{"formula": "monoclinic HfO₂", "sg": "P2₁/c, monoclinic", "case": "Sc incorporated on the Hf sublattice adjacent to N incorporated on the O sublattice (Sc_Hf–N_O), charge -1, spin 1/2, on the O site with 4 Hf at a mean 2.20 Å, about C1 symmetry, nucleus: O with 4 Hf at 2.12 to 2.29 Å, 2.61 Å from the atom with the most spin", "xc": "DD-PBE0 on HSE06 geometries", "remark": "this charge is never the stable one", "isotropic hyperfine interaction with the oxygen-17 nucleus [MHz]": -10.5, "¹⁷O dipolar hyperfine coupling T (A∥ = a_iso + 2T) [MHz]": -4.35, "Voronoi spin population of the atom [electrons]": 0.024}
{"formula": "α-quartz SiO₂", "case": "S incorporated on the O sublattice adjacent to C incorporated on the Si sublattice (S_O–C_Si), charge -1, spin 1/2, about C1 symmetry, nucleus: O with 1 C at 1.36 Å and 1 Si at 1.62 Å, 1.36 Å from the atom with the most spin", "xc": "hybrid DFT (HSE06)", "remark": "a lower, rearranged state exists", "isotropic hyperfine interaction with the oxygen-17 nucleus [MHz]": -11.9, "¹⁷O dipolar hyperfine coupling T (A∥ = a_iso + 2T) [MHz]": -18.4, "oxygen-17 quadrupole coupling constant (QCC) [MHz]": -9.40, "asymmetry parameter of the electric-field-gradient (EFG) tensor": 0.32, "Voronoi spin population of the atom [electrons]": 0.096, "spin-up minus spin-down s occupation in the atom's PAW sphere [electrons]": 0.002}
{"formula": "alpha-Al₂O₃", "case": "La incorporated on the Al sublattice adjacent to La incorporated on the Al sublattice (La_Al–La_Al), charge +1, spin 1/2, about C1 symmetry, nucleus: O with 2 Al at 1.88 to 1.94 Å and 2 La at 2.20 to 2.41 Å, 2.16 Å from the atom with the most spin", "xc": "hybrid DFT (HSE06)", "isotropic hyperfine interaction with the oxygen-17 nucleus [MHz]": -68.0, "¹⁷O dipolar hyperfine coupling T (A∥ = a_iso + 2T) [MHz]": -65.8, "oxygen-17 quadrupole coupling constant (QCC) [MHz]": -6.36, "asymmetry parameter of the electric-field-gradient (EFG) tensor": 0.75, "Voronoi spin population of the atom [electrons]": 0.389, "spin-up minus spin-down s occupation in the atom's PAW sphere [electrons]": 0.011}
{"formula": "InGaZnO4", "sg": "P2/m", "case": "W on In's site next to Zn on Ga's site, Ga and Zn ordered in rows, charge +1, spin 1/2, on the In site with 6 O at a mean 2.19 Å, about C1 symmetry, nucleus: O with 1 W at 2.03 Å, 1 Zn at 2.04 Å and 2 In at 2.21 to 2.24 Å, 2.03 Å from the atom with the most spin", "xc": "PBEsol on HSE06 geometries", "isotropic hyperfine interaction with the oxygen-17 nucleus [MHz]": -8.35, "¹⁷O dipolar hyperfine coupling T (A∥ = a_iso + 2T) [MHz]": -3.93, "oxygen-17 quadrupole coupling constant (QCC) [MHz]": -0.71, "Voronoi spin population of the atom [electrons]": 0.041}
{"formula": "ordered Hf₀.₅Zr₀.₅O₂", "sg": "Pc, monoclinic", "case": "Sr incorporated on the Hf sublattice adjacent to C incorporated on the O sublattice (Sr_Hf–C_O), polar orthorhombic phase, Hf and Zr in alternate (001) planes, charge -1, spin 1/2, on the O site with 2 Hf and 1 Zr at a mean 2.11 Å, about C1 symmetry, nucleus: O with 1 C at 1.45 Å, 2 Zr at 2.27 to 2.28 Å and 2 Hf at 2.28 to 2.60 Å, 1.45 Å from the atom with the most spin", "xc": "hybrid DFT (HSE06)", "isotropic hyperfine interaction with the oxygen-17 nucleus [MHz]": -9.63, "¹⁷O dipolar hyperfine coupling T (A∥ = a_iso + 2T) [MHz]": -14.0, "oxygen-17 quadrupole coupling constant (QCC) [MHz]": -6.97, "asymmetry parameter of the electric-field-gradient (EFG) tensor": 0.41, "Voronoi spin population of the atom [electrons]": 0.086, "spin-up minus spin-down s occupation in the atom's PAW sphere [electrons]": 0.001}
{"formula": "monoclinic ZrO2", "sg": "P21/c", "case": "Cl on O's site next to N on O's site, charge +1, spin 1/2, on the O site with 3 Zr at a mean 2.09 Å and the O site with 3 Zr at a mean 2.09 Å, about C1 symmetry, nucleus: O with 4 Zr at 2.19 to 2.31 Å, 2.89 Å from the atom with the most spin", "xc": "hybrid DFT (HSE06)", "remark": "this charge is never the stable one", "isotropic hyperfine interaction with the oxygen-17 nucleus [MHz]": -6.77, "¹⁷O dipolar hyperfine coupling T (A∥ = a_iso + 2T) [MHz]": -2.85, "oxygen-17 quadrupole coupling constant (QCC) [MHz]": 0.80, "asymmetry parameter of the electric-field-gradient (EFG) tensor": 0.85, "Voronoi spin population of the atom [electrons]": 0.017, "spin-up minus spin-down s occupation in the atom's PAW sphere [electrons]": 0.001}
{"formula": "monoclinic Ga₂O₃", "case": "Ca incorporated on the Ga sublattice (Ca_Ga), charge 0, spin 1/2, on the Ga site with 6 O at a mean 2.00 Å, about C1 symmetry, nucleus: O with 3 Ga at 1.86 to 1.95 Å, 2.77 Å from the atom with the most spin", "xc": "r2SCAN on HSE06 geometries", "remark": "in a test radical the isotropic part was over 25% off the all-electron value", "isotropic hyperfine interaction with the oxygen-17 nucleus [MHz]": -8.79, "¹⁷O dipolar hyperfine coupling T (A∥ = a_iso + 2T) [MHz]": -9.60}
{"formula": "MgO", "sg": "Fm-3m", "case": "Pd on Mg's site, charge 0, spin 1, about Oh symmetry, nucleus: O with 5 Mg at 2.04 to 2.11 Å and 1 Pd at 2.20 Å, 2.2 Å from the atom with the most spin, mean of 6 alike", "xc": "PBEsol on HSE06 geometries", "isotropic hyperfine interaction with the oxygen-17 nucleus [MHz]": -29.4, "¹⁷O dipolar hyperfine coupling T (A∥ = a_iso + 2T) [MHz]": -9.90, "oxygen-17 quadrupole coupling constant (QCC) [MHz]": -2.59, "Voronoi spin population of the atom [electrons]": 0.116}
{"formula": "zircon-type HfSiO₄", "case": "Co incorporated on the Hf sublattice (Co_Hf), charge 0, spin 5/2, about Cs symmetry, nucleus: O with 1 Si at 1.63 Å, 1 Co at 1.98 Å and 1 Hf at 2.23 Å, 1.98 Å from the atom with the most spin", "xc": "DD-PBE0 on HSE06 geometries", "isotropic hyperfine interaction with the oxygen-17 nucleus [MHz]": -15.4, "¹⁷O dipolar hyperfine coupling T (A∥ = a_iso + 2T) [MHz]": -2.34, "Voronoi spin population of the atom [electrons]": 0.105}
{"formula": "cubic In₂O₃", "case": "Cd incorporated on the In sublattice (Cd_In), charge +1, spin 1, on the In site with 6 O at a mean 2.19 Å, about C2 symmetry, nucleus: O with 3 In at 2.19 to 2.29 Å and 1 Cd at 2.36 Å, with the most spin, mean of 2 alike", "xc": "DD-PBE0 on HSE06 geometries", "remark": "a lower, rearranged state exists", "isotropic hyperfine interaction with the oxygen-17 nucleus [MHz]": -18.3, "¹⁷O dipolar hyperfine coupling T (A∥ = a_iso + 2T) [MHz]": -48.2, "oxygen-17 quadrupole coupling constant (QCC) [MHz]": -10.4, "Voronoi spin population of the atom [electrons]": 0.623}
{"formula": "hexagonal La₂O₃", "sg": "P3̄m1, trigonal", "case": "N incorporated on the O sublattice adjacent to N incorporated on the O sublattice (N_O–N_O), charge +1, spin 1/2, on the O site with 6 La at a mean 2.73 Å and the O site with 4 La at a mean 2.39 Å, about Cs symmetry, nucleus: O with 4 La at 2.35 to 2.43 Å, 4.96 Å from the atom with the most spin", "xc": "DD-PBE0 on HSE06 geometries", "remark": "this charge is never the stable one", "isotropic hyperfine interaction with the oxygen-17 nucleus [MHz]": -2.83, "¹⁷O dipolar hyperfine coupling T (A∥ = a_iso + 2T) [MHz]": -0.76, "oxygen-17 quadrupole coupling constant (QCC) [MHz]": -0.56, "Voronoi spin population of the atom [electrons]": 0.004}